Calculated properties

Crystal, Symmetry, Functional, Result
SrLaAgAu, Amm2, DFT (r2SCAN), Sr 4d contribution to N(EF) in states per eV per Sr atom 0.61; La 5d contribution to N(EF) in states per eV per La atom 1.34; La 4f contribution to N(EF) in states per eV per La atom 0.14; Ag 4d contribution to N(EF) in states per eV per Ag atom 0.030; Au 5d contribution to N(EF) in states per eV per Au atom 0.048
rhombohedral ZnRh₈Y₃, R3m, DFT (r2SCAN), Y 4d contribution to N(EF) in states per eV per Y atom 0.40; Rh 4d contribution to N(EF) in states per eV per Rh atom 0.75; Zn 3d contribution to N(EF) in states per eV per Zn atom 0.004
orthorhombic InAgCa, Pnma, DFT (r2SCAN), Ca 3d contribution to N(EF) in states per eV per Ca atom 0.32; Ag 4d contribution to N(EF) in states per eV per Ag atom 0.041; In 5s contribution to N(EF) in states per eV per In atom 0.035; In 5p contribution to N(EF) in states per eV per In atom 0.55
tetragonal InPd₁₂Mn₃, P4/mmm, DFT (r2SCAN), Mn 3d contribution to N(EF) in states per eV per Mn atom 0.23; Pd 4d contribution to N(EF) in states per eV per Pd atom 0.84; In 5s contribution to N(EF) in states per eV per In atom 0.16; In 5p contribution to N(EF) in states per eV per In atom 0.22